Simulation summary

With GGA-PBEsol, we obtain for GaAl2N3 (space group P4/nmm) (-2.4% biaxial strain in the (110) plane) a lowest zone-centre optic mode frequency (negative when imaginary) of 136.0 cm⁻¹, a mean phonon thermal conductivity κph at a temperature of 300 K of 23.95 W/(m·K), a lattice thermal conductivity perpendicular to the c axis at 300 K of 27.29 W/(m·K), a lattice thermal conductivity parallel to c (300 K) of 17.26 W/(m·K) and a mean κ_lat of the monoisotopic crystal at T = 300 K of 24.08 W/(m·K).